LiCrVO4 (Imma) by derived from the RPA on the spins' coupling (on r²SCAN+U's orbitals) -> RPA stabilisation of the most favourable antiparallel state with respect to the ferromagnet 16 meV per magnetic atom
SrAl2Se4 (Cccm) by DFT-r2SCAN -> density 4.00 g/cc, E_compound − E_competing phases -80 meV atom⁻¹, atomisation energy per atom 4.20 eV atom⁻¹
Ag2HgGeSe2S2 (C2) by G0W0 with spin-orbit coupling -> computed band gap Eg 1.1 eV
Sc2FeRh5B2 (P4/mbm) by DFT-r2SCAN -> magnetization M 0.5 μB/atom [measured: saturation moment per atom = 0.33 μB (ordered Ti3Co5B2 type, maximum measured value)]
NaAlPH (P3m1) by DFT-r2SCAN -> E_form -0.6 eV atom⁻¹
FeAl3Si2 (Pbcn) by DFT-r2SCAN -> modulus of rigidity 90 GPa, Young modulus 217 GPa
Sc3Co8Sn (P3m1), (01-12) slab by DFT-r2SCAN -> surface formation energy 1.9 J/m²
Cu2VO5 (Pnnm), (110) surface by DFT-r2SCAN -> surface formation energy 0.5 J/m²
CuBe2GaSe4 (I-4) by DFT-r2SCAN -> E_form -0.7 eV atom⁻¹
K2Mn3O7 (P-1) by DFT-r2SCAN -> magnetization M 0.0 μB/atom
half-Heusler ScPtBi by the relaxation of a second structure type (r²SCAN) -> DFT energy gap difference (ZrBeSi-type minus starting phase) 0.00 eV, relative volume change on going to the ZrBeSi-type phase -6.3 %
La3GaI3 (I4_132) by r²SCAN+rVV10 -> E_form -1.4 eV atom⁻¹
Na2CrF4 (P2_1/c) by r²SCAN+DMFT at 600 K -> relative spectral weight of the magnetic ions at the poorer edge of that gap 87 %
SrZrF6 (Cmme) by DFT-r2SCAN -> E_form -4.2 eV atom⁻¹
bismuth scandate (R3c), (01-12) slab by DFT-r2SCAN -> surface formation energy 0.8 J/m²
Th3B2C3 (P2/m) by DFT-PBEsol -> density 10.13 g/cc, E_compound − E_competing phases 6 meV atom⁻¹, total density of states (TDOS) at EF 0.34 per eV per atom [measured: density = 9.94 g/cm³ (from unit cell)]
ordered Hf0.5Ti0.5O2 (P2_12_12) by DFT-r2SCAN -> mean atomic volume 11 A^3/atom
FeGa6Sn2 (Amm2) by r²SCAN+DMFT at 600 K with a fixed double counting, paramagnetic -> paramagnetic DMFT band gap 0.0 eV, mass renormalisation factor within DMFT 1.36, DMFT Sommerfeld coefficient per mole of formula units 13.6 mJ/(mol K²), highest DMFT-calculated instantaneous local moment along the quantization axis 1.80 μ_B, largest screened local moment along one axis from paramagnetic DMFT 0.49 μ_B
LiBeAs (P4/nmm) by diffusion Monte Carlo on cohesion (with LDA's fixed nodes, against r²SCAN+rVV10) -> DMC correction to the cohesive energy -0.25 eV atom⁻¹
ZrSe5 (Cmcm) by r²SCAN+rVV10 -> magnetization M 0.0 μB/atom
Cu3MgV4O14 (P1) by r²SCAN+DMFT at 600 K -> magnetic-ion contribution to the states at the poorer edge of the DMFT gap (0 if there is no gap or a wide band sets it) 28 %
VTe3 (Cmcm) by r²SCAN+rVV10 -> density 7.14 g/cc, E_compound − E_competing phases 162 meV atom⁻¹, atomisation energy per atom 3.36 eV atom⁻¹, total density of states (TDOS) at EF 0.38 per eV per atom
DyPd15Sn4 (P4/mmm) by DFT-r2SCAN (remark: 4f levels left out) -> computed band gap Eg 0.0 eV
Ba4Bi2O9 (P6_3/mmc), (10-10) slab by DFT-r2SCAN (remark: perhaps lowered by a distortion) -> surface formation energy 0.7 J/m²